Calculated properties

HSE06+D3 run on DyBiTe3 (dysprosium bismuth telluride) in R3m, elements: Bi and Dy finished: minimum Bi/Dy site-exchange energy = 0.09 eV